{"compound": "one added water molecule (whole or as two hydroxyls) in amorphous InGaZnO4 of low density (5.53 g/cm³)", "system": "charge 0, as two hydroxyls, with O bonded to Ga at 1.97 Å, In at 2.15 Å, and O bonded to Ga at 1.93 Å, In at 2.16 Å", "method": "DFT-r2SCAN", "remark": "a learned potential made the glass", "harmonic frequency of the defect's highest localized mode with the host clamped [cm^-1]": 3782, "⟨q_Bader⟩ of those O atoms [e]": -1.27}